crystal & symmetry & functional & states at the Fermi level [per eV per atom] \\
\hline
Ba8Ag2P & C2/m & r2SCAN meta-GGA & 0.70 \\
Sn4PtRh3Ca2 & P-4m2, #115 & r2SCAN meta-GGA & 0.60 \\
PtZnAl4 & I41/amd & r2SCAN meta-GGA & 0.31 \\
Cu2GaSe3 & Imm2 & r2SCAN meta-GGA & 0.50 \\
Mn2CaRbI8 & P-3, #147 & r²SCAN+U+rVV10 & 0.62 \\
Ga7Ag5Ca & Imm2, #44 & r2SCAN meta-GGA & 0.27 \\
V3SiN & Cmcm, #63 & r2SCAN meta-GGA & 0.54 \\
Al2PdSr & Cmcm, #63 & r2SCAN meta-GGA & 0.42 \\